DFT results

Fe3SnGe (space group R3m), -2.25% (0001) biaxial strain; optB86b-vdW; average DOS within approximately ±0.2 eV of the Fermi level 0.679 states/eV per atom; spin polarization P close to the Fermi level -0.20 %; largest on-site spin moment 2.003 μB
InZnAs (space group F-43m); DFT (PBEsol); average DOS within approximately ±0.2 eV of the Fermi level 0.323 states/eV per atom; average v_F 8.457 10⁵ m/s
TiVO4 (space group I-4m2); DFT (PBE); average DOS within approximately ±0.2 eV of the Fermi level 0.549 states/eV per atom; spin polarization P close to the Fermi level 95.43 %; largest on-site spin moment 0.977 μB
K4Cd2CS2 (space group P4/mmm), P = 1.5 GPa; DFT (PBE); average DOS within approximately ±0.2 eV of the Fermi level 0.479 states/eV per atom
zinc-blende Sn0.5Ge0.5; DFT (r2SCAN) (remark: doubtful); average DOS within approximately ±0.2 eV of the Fermi level 0.025 states/eV per atom
TiMoCo4 (space group F-43m); DFT (PBE); average DOS within approximately ±0.2 eV of the Fermi level 1.731 states/eV per atom
Hf2CoPt2Si4 (space group Imm2); DFT (PBE); average DOS within approximately ±0.2 eV of the Fermi level 0.535 states/eV per atom
Ti3CoPd2Ge3 (space group Amm2); DFT (PBE); average DOS within approximately ±0.2 eV of the Fermi level 0.778 states/eV per atom
Co3Au3Sn2 (space group R-3m); DFT-LDA; average DOS within approximately ±0.2 eV of the Fermi level 1.004 states/eV per atom; spin polarization P close to the Fermi level -53.44 %; largest on-site spin moment 1.504 μB
layered perovskite distrontium ruthenate, -4.5% equibiaxial strain in (001), other strain components zero; DFT (PBEsol); average DOS within approximately ±0.2 eV of the Fermi level 0.343 states/eV per atom; E_strained − E_unstrained 83.56 meV/atom; ⟨σ_∥⟩ (tension positive) -25.37 GPa
Bi3As (space group Cm); DFT (PBE) (remark: doubtful); average DOS within approximately ±0.2 eV of the Fermi level 0.082 states/eV per atom
TaW2 (space group Fmmm), +2.4% uniaxial strain parallel to [001]; BLYP; average DOS within approximately ±0.2 eV of the Fermi level 0.447 states/eV per atom; average v_F 8.241 10⁵ m/s
C11b Cr2Al (space group I4/mmm), +2% uniaxial strain along [110]; RPBE; average DOS within approximately ±0.2 eV of the Fermi level 0.899 states/eV per atom; average v_F 2.569 10⁵ m/s; E_strained − E_unstrained 4.224 meV/atom; uniaxial stress σ (positive in tension) 5.447 GPa
CoCu (space group P-6m2), +1.6% uniaxial strain parallel to [11-20]; DFT (r2SCAN); average DOS within approximately ±0.2 eV of the Fermi level 0.542 states/eV per atom; average v_F 5.185 10⁵ m/s; spin polarization P close to the Fermi level -46.85 %; largest on-site spin moment 1.843 μB
CaInGe (space group P-62m), with the lattice vectors of CaCdGe; DFT (PBEsol) (remark: doubtful); average DOS within approximately ±0.2 eV of the Fermi level 0.320 states/eV per atom
Ti2S3Te (space group P3m1), +2% biaxial strain in the (0001) plane; PBE+D3(BJ); average DOS within approximately ±0.2 eV of the Fermi level 0.637 states/eV per atom; E_strained − E_unstrained 6.578 meV/atom; ⟨σ_∥⟩ (tension positive) 2.606 GPa
FeMnB8 (space group P2/m); DFT (PBEsol); average DOS within approximately ±0.2 eV of the Fermi level 0.195 states/eV per atom; spin polarization P close to the Fermi level -8.52 %; largest on-site spin moment 0.520 μB
LaNiAl2 (space group Cmmm); DFT (PBEsol); average DOS within approximately ±0.2 eV of the Fermi level 0.784 states/eV per atom; Voigt–Reuss–Hill shear modulus 44.97 GPa; Young's modulus (Voigt–Reuss–Hill average) 115.1 GPa
PdNi3Si4 (space group Pm); DFT (r2SCAN); average DOS within approximately ±0.2 eV of the Fermi level 0.253 states/eV per atom
Sr2CoVO6 (space group P4/mmm), P = 4 GPa; DFT (PBEsol); average DOS within approximately ±0.2 eV of the Fermi level 0.415 states/eV per atom; spin polarization P close to the Fermi level -59.96 %
tantalum carbosulfide, sheet; DFT (PBE); average DOS within approximately ±0.2 eV of the Fermi level 0.275 states/eV per atom; average in-plane Young's modulus of the sheet 213.9 N/m
ordered Cd3P1.5As0.5 (space group R-3m); PBE+D3(BJ) (remark: doubtful); average DOS within approximately ±0.2 eV of the Fermi level 0.127 states/eV per atom
Ru2IrNi (space group P2/m), P = 10 GPa; DFT-LDA; average DOS within approximately ±0.2 eV of the Fermi level 1.137 states/eV per atom; average v_F 4.120 10⁵ m/s
Hf2CN (space group R-3m), +3% equibiaxial strain in (11-20), other strain components zero; DFT (PBEsol); average DOS within approximately ±0.2 eV of the Fermi level 0.238 states/eV per atom; average v_F 8.655 10⁵ m/s; E_strained − E_unstrained 40.71 meV/atom; ⟨σ_∥⟩ (tension positive) 17.39 GPa